First-principles data

crystal  space group  method  mixing enthalpy with respect to Amm2 CsRbNa₂Ti₂O₆ and Amm2 CsRbNa₂Zr₂O₆ [meV atom⁻¹]
CsNa₂O₆RbTiZr  Amm2  PBE0-1/3+SOC  6.633